Computed values

| Formula | Case | Method | Remark | Result |
|---|---|---|---|---|
| low-density a-InGaZnO4 (ρ = 5.53 g/cm³) | In atom (bonded to 5 O at 2.06 to 2.43 Å), pristine structure from quench run 6 | HSE06 on r2SCAN geometries | such values missed their lab check, which had only other elements; a learned potential made the glass | indium-115 quadrupolar coupling C_Q -265 MHz |
| CH2NH(a) → CHNH(a) + H(a) on the Si-terminated (10-12) face of NbSi2 | - | harmonic transition-state theory on RPBE//rev-vdW-DF2 | - | log₁₀ of the forward rate constant k_f (s⁻¹) at 200 °C 6.0; log₁₀ of the forward rate constant k_f (s⁻¹) at 300 °C 7.2; log₁₀ of the forward rate constant k_f (s⁻¹) at 400 °C 8.1; lg(k_rev/s⁻¹) at 300 °C, site-normalised, unit coverages 6.7; log10 γ at 300 °C, γ = reaction probability per gas-surface collision -1.4 |
| 5-layer stack of WSe2 in AbA CaC BcB CbC BaB stacking | site letters run upward through the stack, cations lowercase and anions uppercase | HSE06-D3(BJ) on r2SCAN+rVV10 geometries | not checked against measurements | Δφ (electrostatic potential in vacuum, above minus below) 46.1 mV; 2D polarization P_z (+z upward, normal to the layers) 0.408 pC/m |
| AlHCl* → AlH* + Cl* on Al/Co-terminated CoAl(110) | - | RPBE//rev-vdW-DF2 | - | activation barrier relative to the adsorbed reactant 1.20 eV |
| niobium substituting for gallium at the 180-degree domain wall on (21-30) in wurtzite GaN | kinked IDB*, kink spacing 2½ cells, migrating by kink motion, charge state +2, one defect per 87 Å² of wall | PBEsol on r2SCAN+rVV10 geometries | not checked against measurements | barrier to domain-wall motion in the defect-free reference, same wall area 1.095 eV |
| unimolecular decomposition of MoClBr(g) to MoBr(g) and Cl(g) | - | ωB97M-V//ωB97X-D3(BJ) | not checked against measurements | energy required to break the bond at T = 0 K 3.90 eV |
| gaseous EtC≡CEt | name: 3-hexyne | r2SCAN-D4//ωB97X-D3(BJ) | this method's mean absolute error is over its lab check's limit | ionisation energy (vertical) 9.00 eV |
| Hf0.5Zr0.5O2/SiO2 gate stack on Si(001) | Hf atom (bonded to 6 O at 1.97 to 2.38 Å; 3.5 Å into the amorphous Hf0.5Zr0.5O2 from the SiO2/Hf0.5Zr0.5O2 interface nearest the channel's lower face) in a stack | HSE06 ΔSCF | atoms' shifts narrowly missed their lab check; one small model of the interface; a final state kept from drawing electrons into an empty level; the frozen core made Hf's shifts 21% too large in test molecules | Hf 4f CLS vs. mean BE inside a-Hf0.5Zr0.5O2 0.15 eV |
| amorphous 1:2:1 indium-gallium-zinc oxide | In atom (bonded to 5 O; 3.42 Å from the defect) at an O vacancy (charge 0; the missing O was bonded to 1 In and 2 Ga; nearest metals In at 1.6 Å, Ga at 1.7 Å, Ga at 2.9 Å, In at 3.1 Å and Zn at 3.4 Å) | HSE06 on r2SCAN geometries | such values missed their lab check, which had only other elements; a learned potential made the glass; includes a lasting rearrangement of the glass | indium-115 quadrupolar coupling C_Q 210 MHz |
| the gas-phase dissociative electron attachment e⁻ + Si2H5(NiPr2) → SiH2(NiPr2)⁻ + SiH3 | parent molecule: (diisopropylamino)disilane | PBE0-D3(BJ)//ωB97X-D3(BJ) | not checked against measurements | thermochemical threshold E_th(0 K) 2.03 eV |
| gaseous SiOF | name: fluorooxosilicon | binary-encounter-Bethe (BEB) theory on Hartree-Fock orbitals with an ωB97M-V threshold | not checked against measurements | total ionisation cross section σ_ion for 100 eV electrons 4.90 Å²; total ionisation cross section σ_ion for 200 eV electrons 4.20 Å²; total ionisation cross section σ_ion for 500 eV electrons 2.63 Å²; total ionisation cross section σ_ion for 1000 eV electrons 1.64 Å² |
| clean (110) facet of Mo | reaction HfCp2Cl2 → C10H9Cl2Hf* + H* (by C-H scission; HfCp2Cl2 = dichlorobis(cyclopentadienyl)hafnium), surface cell area 1.12 nm², p = 10 Pa | transition-state theory on r2SCAN+rVV10 | this method missed its lab check on sticking probabilities; from a constrained structure, not a true saddle; with estimated vibrations | log10 of the rate constant of the reverse reaction in s⁻¹ at 250 °C -6.3; log10 of the reactive uptake coefficient at 250 °C 0.0 |
| reaction AlH(Cp)* → Al(Cp)* + H* on Al/Ir-terminated IrAl(110) | - | rev-vdW-DF2 | DFT didn't follow the whole path | stretched Al-H bond length in the TS geometry (bond breaking) 1.64 angstrom; absolute value of the transition-state imaginary frequency, frozen slab 681 1/cm; net atomic Bader charges summed over the adsorbate in the transition state 0.31 e; ZPE correction to the forward barrier -0.04 eV |
| an isolated pair of neutral Be and Lu atoms | lowest electronic state found, classical scattering by the repulsive part of the potential, by centre-of-mass energy | scalar-relativistic r2SCAN | not checked against measurements | MTCS at 100 eV 2.37 Å²; MTCS at 300 eV 1.30 Å²; MTCS at 1000 eV 0.604 Å²; MTCS at 3000 eV 0.267 Å² |
| extra Na atom in PSG with P:Si = 1:8 | in charge state +1, mean value across supercells | r²SCAN | the glass is a bond-switching model | atoms-in-molecules charge of Na in the pre-migration state 0.92 e; total spin moment at the initial state (IS) of the hop 0 μB; nearest-neighbor distance of Na in the initial state of migration 2.21 angstrom; strain energy of the glass in the initial state of migration 0.34 eV |
| gas-phase reaction PH2(NEtMe) → PH + HNEtMe | - | transition-state theory on PBE0-D3(BJ) | not checked against measurements; the products need a change of spin | log10 of the high-pressure-limit unimolecular rate constant k∞ in s⁻¹ at 200 °C -9.8; log10 of the high-pressure-limit unimolecular rate constant k∞ in s⁻¹ at 300 °C -5.8; log10 of the high-pressure-limit unimolecular rate constant k∞ in s⁻¹ at 400 °C -3.0 |